compound & symmetry & theory & result \\
\hline
MgPd5Cu4 & P4/mmm & r²SCAN & PDOS(E$_{F}$) of palladium 4d orbitals per eV per atom of Pd 0.18; PDOS(E$_{F}$) of copper 3d orbitals per eV per atom of Cu 0.18 \\
Au$_{9}$Sn & #12 & r²SCAN & PDOS(E$_{F}$) of gold 5d orbitals per eV per atom of Au 0.089; PDOS(E$_{F}$) of tin 5s orbitals per eV per atom of Sn 0.11; PDOS(E$_{F}$) of tin 5p orbitals per eV per atom of Sn 0.46 \\
Ni$_{5}$SnGe & #123 & r²SCAN & PDOS(E$_{F}$) of nickel 3d orbitals per eV per atom of Ni 0.19; PDOS(E$_{F}$) of tin 5s orbitals per eV per atom of Sn 0.036; PDOS(E$_{F}$) of tin 5p orbitals per eV per atom of Sn 0.17; PDOS(E$_{F}$) of germanium 4s orbitals per eV per atom of Ge 0.011; PDOS(E$_{F}$) of germanium 4p orbitals per eV per atom of Ge 0.11 \\
ZrTiPd4 & Cmcm & r²SCAN & PDOS(E$_{F}$) of zirconium 4d orbitals per eV per atom of Zr 1.03; PDOS(E$_{F}$) of titanium 3d orbitals per eV per atom of Ti 1.58; PDOS(E$_{F}$) of palladium 4d orbitals per eV per atom of Pd 0.22 \\